formula  symmetry  theory  net magnetic moment [μB/atom]
Ti3Mg2  No. 166  r²SCAN  0.45